DFT results

DFT-PBEsol predicts that Hf$_2$InC MAX phase has a rise of the phonon-limited resistivity with temperature at 300 K of 0.38 % per K.